{"compound": "TaV₅Rh₂", "space_group": "P4̄m2", "system": "biaxially strained by -1% in the (001) plane", "method": "DFT (PBEsol)", "remark": "doubtful: the average over energy may be far from the value at the Fermi level itself, and can even change the other way", "near-Fermi-level density of states (DOS, window half-width ≈ 0.2 eV) [states/eV per atom]": 0.816}
{"compound": "PdNiGe₂", "space_group": "P2₁/m", "method": "DFT (r2SCAN)", "near-Fermi-level density of states (DOS, window half-width ≈ 0.2 eV) [states/eV per atom]": 0.325}